Calculated properties

ZrCo$_2$Si$_2$ (space group I4/mmm) | LAK (remark: not checked against measurements) | ρ₀λ product along a (constant mean free path approximation): 17.2 ×10⁻¹⁶ Ω m² | c-axis ρ₀λ figure of merit in the constant-mean-free-path approximation: 9.19 ×10⁻¹⁶ Ω m² | ρλ averaged over directions at constant λ: 13.3 ×10⁻¹⁶ Ω m²
CaPdSn$_2$ (space group Cmcm), r²SCAN geometry, a < c < b setting | HSE06 | ρ₀λ product along a (constant mean free path approximation): 20.1 ×10⁻¹⁶ Ω m² | ρ₀λ product along b (constant mean free path approximation): 18.4 ×10⁻¹⁶ Ω m² | c-axis ρ₀λ figure of merit in the constant-mean-free-path approximation: 15.3 ×10⁻¹⁶ Ω m² | ratio λ/⟨σ⟩ of mean free path to direction-averaged conductivity (constant λ): 17.7 ×10⁻¹⁶ Ω m²
LaRh$_3$Si$_2$ (space group Imma), structure optimized with r2SCAN, axes chosen so that b > a > c | PBEsol | ρ₀λ product along a (constant mean free path approximation): 26.8 ×10⁻¹⁶ Ω m² | ρ₀λ product along b (constant mean free path approximation): 44.1 ×10⁻¹⁶ Ω m² | c-axis ρ₀λ figure of merit in the constant-mean-free-path approximation: 58.7 ×10⁻¹⁶ Ω m² | ratio λ/⟨σ⟩ of mean free path to direction-averaged conductivity (constant λ): 39.0 ×10⁻¹⁶ Ω m²
Pt$_2$Ga (space group Pmma), r²SCAN geometry, b < c < a setting | r2SCAN + spin-orbit coupling | ρ₀λ product along a (constant mean free path approximation): 70.0 ×10⁻¹⁶ Ω m² | ρ₀λ product along b (constant mean free path approximation): 47.7 ×10⁻¹⁶ Ω m² | c-axis ρ₀λ figure of merit in the constant-mean-free-path approximation: 86.1 ×10⁻¹⁶ Ω m² | ratio λ/⟨σ⟩ of mean free path to direction-averaged conductivity (constant λ): 64.0 ×10⁻¹⁶ Ω m²
SrIrP (space group P2$_1$3), r2SCAN-relaxed structure | r2SCAN | ρ₀ × λ, isotropic constant electron mean free path: 38.0 ×10⁻¹⁶ Ω m²
BaSb$_3$ (space group C2/m), r²SCAN geometry, cell setting with c < b < a | PBEsol (remark: without dispersion, so weakly bound layers or chains may lie too far apart) | ratio λ/⟨σ⟩ of mean free path to direction-averaged conductivity (constant λ): 92.3 ×10⁻¹⁶ Ω m²
B2 YIn (space group Pm-3m), r2SCAN structure | LAK | ρ₀ × λ, isotropic constant electron mean free path: 24.5 ×10⁻¹⁶ Ω m²
Pd3Te2 (space group Cmcm), r2SCAN structure, axes a < c < b | PBEsol | ρ₀λ product along a (constant mean free path approximation): 11.4 ×10⁻¹⁶ Ω m² | ρ₀λ product along b (constant mean free path approximation): 22.1 ×10⁻¹⁶ Ω m² | c-axis ρ₀λ figure of merit in the constant-mean-free-path approximation: 9.99 ×10⁻¹⁶ Ω m² | ratio λ/⟨σ⟩ of mean free path to direction-averaged conductivity (constant λ): 12.9 ×10⁻¹⁶ Ω m²
Ca$_3$Ni$_7$B$_2$ (space group R$\bar{3}$m), r2SCAN-relaxed structure | HSE06 | ρ₀λ product along a (constant mean free path approximation): 44.2 ×10⁻¹⁶ Ω m² | c-axis ρ₀λ figure of merit in the constant-mean-free-path approximation: 28.8 ×10⁻¹⁶ Ω m² | ratio λ/⟨σ⟩ of mean free path to direction-averaged conductivity (constant λ): 37.5 ×10⁻¹⁶ Ω m²
LiPdIn$_2$ (space group Fm$\bar{3}$m) | HSE06 (remark: not checked against measurements) | ρ₀ × λ, isotropic constant electron mean free path: 12.3 ×10⁻¹⁶ Ω m²
L1₂-ordered Pt$_3$Ag, r2SCAN-relaxed structure | r2SCAN + spin-orbit coupling | ρ₀ × λ, isotropic constant electron mean free path: 7.56 ×10⁻¹⁶ Ω m²
Ru$_7$B$_3$ (space group P6$_3$mc), r2SCAN-relaxed structure | r2SCAN | ρ₀λ product along a (constant mean free path approximation): 17.0 ×10⁻¹⁶ Ω m² | c-axis ρ₀λ figure of merit in the constant-mean-free-path approximation: 12.0 ×10⁻¹⁶ Ω m² | ratio λ/⟨σ⟩ of mean free path to direction-averaged conductivity (constant λ): 14.9 ×10⁻¹⁶ Ω m²
Ca2Cu (space group Pnma), r2SCAN structure, axes b < a < c | r2SCAN (remark: without dispersion, so weakly bound layers or chains may lie too far apart) | ρ₀λ product along a (constant mean free path approximation): 22.1 ×10⁻¹⁶ Ω m² | ρ₀λ product along b (constant mean free path approximation): 17.5 ×10⁻¹⁶ Ω m² | c-axis ρ₀λ figure of merit in the constant-mean-free-path approximation: 20.2 ×10⁻¹⁶ Ω m² | ratio λ/⟨σ⟩ of mean free path to direction-averaged conductivity (constant λ): 19.8 ×10⁻¹⁶ Ω m²
ThCr2Si2-type BaRu$_2$As$_2$, r2SCAN-relaxed structure | LAK | ρ₀λ product along a (constant mean free path approximation): 22.4 ×10⁻¹⁶ Ω m² | c-axis ρ₀λ figure of merit in the constant-mean-free-path approximation: 42.7 ×10⁻¹⁶ Ω m² | ratio λ/⟨σ⟩ of mean free path to direction-averaged conductivity (constant λ): 26.6 ×10⁻¹⁶ Ω m²
Hf2Ga (space group I4/mcm), r2SCAN structure | HSE06 | ρ₀λ product along a (constant mean free path approximation): 17.3 ×10⁻¹⁶ Ω m² | c-axis ρ₀λ figure of merit in the constant-mean-free-path approximation: 7.81 ×10⁻¹⁶ Ω m² | ratio λ/⟨σ⟩ of mean free path to direction-averaged conductivity (constant λ): 12.3 ×10⁻¹⁶ Ω m²
LuIr$_2$ (space group Fd$\bar{3}$m), r2SCAN-relaxed structure | LAK | ρ₀ × λ, isotropic constant electron mean free path: 21.5 ×10⁻¹⁶ Ω m²